DFT results

Cd5FeZr6 (space group Immm, #71), pressurized to 6 GPa
functional: r²SCAN
V/N: 20 Å^3/atom

Ru2Ni (space group Cmcm)
functional: GGA-PBEsol
V/N: 12 Å^3/atom